With r2SCAN meta-GGA, we obtain for C1 P2 Zr6 (C2/m) a Drude plasma frequency of 2.90 eV, an rms band velocity at the Fermi level of 2.99 ×10⁵ m/s, a ρ0 × λ of 19.1 ×10⁻¹⁶ Ω m², a smallest principal plasma frequency of 2.09 eV, a maximum plasma frequency of 3.86 eV and a ρλ product along the best axis of 11.3 ×10⁻¹⁶ Ω m².